ordered Rb0.5K0.5IO3 (Pm, No. 6), neutral vacant O site (VO) (1-fold site), 30 atoms/cell | HSE06 | mean outward shift of the defect site's first shell of neighbours -0.385 Å | largest shift of a host atom 1.062 Å